Simulation summary

When YFe(AsO4)2 (I-4m2) is calculated with r2SCAN+U, the electron density of states mass is 16 m_e, the effective density of conduction states at 300 K is 1.6e+21 per cm³, the distance to the next conduction band of its spin is 0.00 eV, the hole mass is 3.4 m_e, the hole density of states mass is 5.6 m_e and the effective density of valence states at 300 K is 3.3e+20 per cm³.